hexagonal TiMoN2(11-20) surface [P-6m2], t_film = 7.2 Å by DFT (PBE) => surface formation energy 2.57 J/m²
rhombohedral InAlN2(11-20) surface [R3m], t_film = 6.6 Å by DFT (PBEsol) => surface formation energy 1.57 J/m²
HfZr2N3 [Immm], (010) surface, 4.5 Å film by DFT (r2SCAN) => surface formation energy 1.62 J/m²
rutile vanadium dioxide(100) surface, t_film = 6.9 Å by DFT (LDA) (remark: doubtful: it includes the strain energy of another functional's geometry) => surface formation energy 1.06 J/m²
tetragonal NiAl4(110) surface [I4/m], t_film = 8.6 Å by MACE-MPA-0 (machine-learned potential) => surface formation energy 0.54 J/m²
3C-aluminum nitride(110) surface, t_film = 7.8 Å by PET-OMAD-S+D3(BJ) (machine-learned potential) => surface formation energy 2.85 J/m²
trigonal RuIr(10-11) surface [P-3m1], t_film = 9.1 Å by PET-MAD-S 1.6 (machine-learned potential) => surface formation energy 3.38 J/m²
orthorhombic TaNbAsP(010) surface [Imm2], t_film = 5.1 Å by DFT (r2SCAN) (remark: doubtful: it includes the strain energy of another functional's geometry) => surface formation energy 2.75 J/m²
TiAl [Pmmm], (110) surface, 9.5 Å film by DFT (PBE) (remark: doubtful: it includes the strain energy of another functional's geometry) => surface formation energy 1.42 J/m²
orthorhombic Ga4AlAs5(100) surface [Imm2], t_film = 6.0 Å by DFT (PBEsol) => surface formation energy 0.77 J/m²
akimotoite (MgSiO3) [R-3], (0001) surface, 13.7 Å film by DFT (r2SCAN) => surface formation energy 1.25 J/m²
Sc2InAl2N5 [C2/m], (100) surface, 13.2 Å film by DFT (LDA) (remark: doubtful: it includes the strain energy of another functional's geometry) => surface formation energy 3.08 J/m²
layered LiCoO2 [R-3m], (11-20) surface, 8.4 Å film by SevenNet-l3i5 (machine-learned potential) => surface formation energy 1.26 J/m²
rhombohedral Sn2SSe(11-20) surface [R-3m], t_film = 4.2 Å by DFT (PBE) => surface formation energy 0.10 J/m²
orthorhombic CsLaCdN2(100) surface [Cmc2_1], t_film = 5.6 Å by PET-MAD-S 1.6 (machine-learned potential) => surface formation energy 0.82 J/m²
orthorhombic FeCo2NiB2(110) surface [Fmm2], t_film = 7.2 Å by BLYP (remark: doubtful: it includes the strain energy of another functional's geometry) => surface formation energy 1.72 J/m²